Simulation summary

intermetallic Ti5MnRh6 (P2/m), neutral Va_Ti center (next to 8 Rh and 4 Ti), simulation box of 24 atoms by r2SCAN => average outward movement of the atoms coordinating the defect site -0.017 Å, largest atomic shift in the host crystal 0.242 Å
francium thallium iodide (FrTl3I4) (Cmmm), Zn_Tl center (site 1 of 2), sublattice concentration 1/12 by BEEF-vdW => net spin magnetic moment per cell 1.001 Bohr magnetons, largest local magnetic moment (spin contribution) 0.356 Bohr magnetons
yttrium scandium aluminum oxide (Y2ScAlO6) (R-3), Ca_Sc center, sublattice concentration 1/4 by r2SCAN => length of lattice vector a 5.535 Å, c-axis length 13.12 Å, mean dopant–neighbour distance over the 6 closest atoms 2.226 Å, relative change in volume per atom 2.267 %
Sc2AsSb (P4/mmm), (110) surface, 11.2 Å film by rMS-RPBEl (remark: doubtful: it includes the strain energy of another functional's geometry) => surface formation energy 0.47 J m-2
C1 Cs1 N1 Se1 (Pnma) by PBEsol => conduction-band effective mass 0.84 mₑ
Ge2 Ni4 Sc3 Si2 (Immm), neutral Ge_Si center, 33-atom cell, μi = μi(pure element) by r2SCAN => formation enthalpy 0.48 eV
cesium lithium cadmium oxide (CsLiCd3O4) (Cm), (010) surface, 3.7 Å slab by PBEsol => electron affinity (EA) 2.10 eV
Mo2SSe2Te (Cm), sheet, 1 layer by LDA (remark: doubtful: it includes the strain energy of another functional's geometry) => E_f -0.65 eV/atom